Computed values

At the MACE-MPA-0 (machine-learned potential) level, Br substituting for Cl in PbFCl-type CaHCl (space group P4/nmm) (1 in 16) shows a substitution energy of 0.5 eV.
According to r2SCAN+rVV10, a neutral Ni-on-Ti antisite defect in TiNiCu<sub>4</sub>Al<sub>2</sub> (space group Pmmm) (32-atom cell, from the pure elements) has a defect formation enthalpy ΔH<sub>f</sub> of 0.2 eV.